PtCrO2 (R-3m, #166) was studied in r2SCAN (remark: not the ground state; doubtful), where its electronic density of states near the Fermi level (within about 0.2 eV) equals 0.117 states/eV per atom and its spin polarisation of the electronic states near the Fermi level equals -0.16 %.

Within PBE, GeScSbS4 (I-4m2, #119) is found to have an atomic volume of 22.2 Å³/atom.